crystal; symmetry; case; method; remark; energy of substitution [eV]
trigonal Au3Pt2Y3; No. 157; gadolinium substitutional on yttrium, 1 out of 9; DFT-PBEsol; -; 0.08
monoclinic AgScCa2Te4; No. 10; copper substitutional on calcium (site 2 of 2), 1 out of 8; DFT-r2SCAN; -; 4.28
rhombohedral SnAu5; No. 155; molybdenum substitutional on tin, 1 out of 4; optB86b-vdW; doubtful: it includes the strain energy of another functional's geometry; 1.84
TiRhCo4; F-43m; Mg substituting for Ti, 1 in 4; BLYP; doubtful: it includes the strain energy of another functional's geometry; 0.91
hexagonal BaSi4O9; No. 188; lead substitutional on silicon (4-fold site), 1 out of 8; DFT-r2SCAN; -; 7.72
rhombohedral Bi2Te3; R-3m; Ta substituting for Bi, 1 in 14; rVV10; doubtful; 1.21
SrSi2-type barium silicide; -; sodium substitutional on silicon, 1 out of 16; vdW-DF-C09; doubtful: it includes the strain energy of another functional's geometry; 1.25
monoclinic InCdCsP2; No. 12; sulfur substitutional on phosphorus (3-fold site), 1 out of 12; DFT-r2SCAN; -; -0.69
Sc4PtZn2Ga; R-3m; Hf substituting for Sc (8-fold site), 1 in 16; DFT-r2SCAN; -; 0.56
hexagonal ScYB4; No. 191; calcium substitutional on yttrium, 1 out of 9; PET-OMat-S (machine-learned potential); -; 1.42
trigonal niobium subcarbide; No. 164; bismuth substitutional on niobium, 1 out of 18; DFT-PBEsol; -; 3.84
rhombohedral Co3FeSi4; No. 146; germanium substitutional on silicon (next to 6 Co, 1 Fe and 6 Si), 1 out of 16; DFT-PBEsol; -; 1.00
rhombohedral SnPb3Te4; No. 166; iodine substitutional on tellurium (next to 3 Pb and 3 Sn), 1 out of 16; DFT-HSE06; doubtful: it includes the strain energy of another functional's geometry; 0.56
monoclinic AlGa3SiO8; No. 8; sulfur substitutional on oxygen (site 2 of 8), 1 out of 16; r2SCAN+D3(BJ); -; 4.64
monoclinic Ga2Sr3GeSi; No. 5; antimony substitutional on germanium, 1 out of 5; DFT-PBEsol; -; -0.37
cubic NiRuHfSc; No. 216; cobalt substitutional on ruthenium, 1 out of 8; r2SCAN+rVV10; -; 1.04